DFT results

Task: estimate the OFR2 result for B8 Lu3 Sc1 (P6/mmm) (-1% equibiaxial strain in (11-20)).
Answer: volume 10.6 Å3/atom